First-principles data

Compound, Case, Theory, Remark, Result
HfO2 on (001) silicon, "O vacancy with added H (charge +3; 0.5 Å into the amorphous HfO2 from the interface; nearest its centre are H at 0.0 Å, O at 1.0 Å and Si at 2.4 Å) in a stack", PBEsol on HSE06 geometries, atoms' shifts narrowly missed their lab check; one small model of the interface; includes a wider rearrangement of the stack; atoms move off their sites; the passivant doesn't stay bonded at the defect, "defect-induced initial-state O 1s core-level shift for one atom 3.9 Å from the defect center 0.46 eV; defect-induced Si 2p BE shift without final-state effects (one atom 3.9 Å from the defect center, lower signed value of the 2 site types there) 0.12 eV; defect-induced Si 2p core-level binding energy shift (initial-state approximation, single atom at 3.9 Å from the defect centre, higher-valued of 2 groups there) 0.27 eV"
perovskite cell of 8 CaTiO3 units with co-substitution of 1 Ca by Na and 1 Ti by Nb, "single stress-free SQS, space group P1, pseudocubic axes a ≤ b ≤ c, single-domain response at 0 K and constant strain", DFT (PBEsol), "the same calculation in r2SCAN+rVV10 missed its lab check; the perovskite cell's tilts and polarity may come from its cation order; the cell is polar, so this may be a frozen ferroelectric's response; r2SCAN+rVV10 overestimates undoped CaTiO3's permittivity", smallest principal component of the static permittivity tensor 82.1; second-largest principal static dielectric constant 186; ε_static (largest eigenvalue) 375
GeO2 in the amorphous state, one He atom, rev-vdW-DF2 on r²SCAN+rVV10 geometries, not checked against measurements; a learned potential made the glass, "permeation energy barrier ΔE_perm (top of the easiest pathway through the glass, with the free gas as zero), median value for 5 cells 0.23 eV; energy barrier for diffusion along the easiest path through the glass (highest point minus lowest-energy site, median of 5 supercells) 0.28 eV"
amorphous Al2O3 with 7.2 F/nm², "ligand transfer F* + SiCl(CH3)3 → Cl* + SiF(CH3)3, which hands Cl to a top Al atom (originally bonded to 2 O and 2 F), surface area of 1.11 nm² per cell", r²SCAN+rVV10, "not checked against measurements; one patch of a glass that a learned potential made; the surface is metastable, as it has a lower form", "binding energy of the reactant on the surface before reaction (negative if bound) -0.84 eV; overall reaction energy, separated reactants to separated products -0.16 eV; reaction energy with products still adsorbed, relative to the separated reactants -0.60 eV; desorption energy of the volatile product 0.44 eV"